Calculated properties

When the (110) surface plane of CaNbO4 (space group P-1) (film thickness 11.2 Å) is calculated with HSE06, the computed E_g (direct) is 4.590 eV.
When a neutral Cu interstitial defect (Cu_{i}) in In2N4ScY (space group C2/m) (vs. pure elements, 32 atoms/cell) is calculated with PET-OMAD-S (machine-learned potential), the formation energy E_f is 3.86 eV.
When the (10-10) surface plane of AsHfOs (space group P-62m) (film thickness 11.3 Å) is calculated with PBEsol (remark: doubtful: the cells may differ in a second way, such as a distortion that only some of them made, so their differences needn't come from the stated change), the DOS near E_F (about ±0.2 eV) is 0.505 states/eV per atom.
When the (001) surface plane of CoPd2 (space group C2/m) (film thickness 5.9 Å) is calculated with PBEsol, the E_vac − E_F is 4.84 eV.